DFT results

Task: estimate the DFT-r2SCAN result for an Cu atom dissolved interstitially in amorphous ZrB₂ (starting positions at the largest voids, after relaxation, mean over sites) (remark: a learned potential made the glass).
Answer: Bader charge of Cu (at rest) -0.41 e, Bader volume of Cu (at rest) 13.0 Å³, magnetic moment of Cu (at rest) 0.0 μB and distance from Cu to its nearest atom (at rest) 2.03 Å

Task: estimate the DFT-r2SCAN result for carbon-site copper in Ti₂CN [I4₁/amd, no. 141] (ordered alloy).
Answer: Bader charge of Cu -0.94 e, magnetic moment of Cu 0.0 μB, relaxation volume 8.5 Å³ and shortest Cu-Ti distance 2.30 Å

Q: What does DFT-r2SCAN give for an extra Cu atom in amorphous La2O3 (charge -1, mean over cells' lowest sites) (remark: a learned potential made the glass)?
A: The Bader charge of Cu is -0.50 e and the net spin moment is 0 μB.

Task: estimate the r²SCAN+rVV10 result for single-atom Cu on a suspended graphene monolayer with a 21.8° misorientation tilt grain boundary built from pentagons and heptagons (adsorbed state, relaxed).
Answer: Bader charge of Cu 0.24 e, Hirshfeld moment of Cu 0.56 μB, net spin moment 1 μB and shortest Cu-C distance 2.09 Å